OH-terminated α-cristobalite SiO2(101) bearing 4.9 single Si–OH groups per square nanometer, N atom (in C4H15HfN2O3Si; bonded to 2 C and Si) of the adsorbed product of the step Hf-O-H* + SiH(NMe2)3 → Hf-O-SiH(NMe2)2* + HNMe2 (earlier: HfCl4 binds at O-H and loses Cl as HCl, then H2O replaces the grafted group's Cl with OH, releasing HCl (three times)), adsorption density 0.61 nm⁻² by HSE06 ΔSCF on r²SCAN+rVV10 geometries (remark: not checked against measurements; the product may have lower forms) -> core-level N 1s binding-energy shift (relative to N bonded to 2 C and Si in gaseous SiH(NMe2)3) 0.54 eV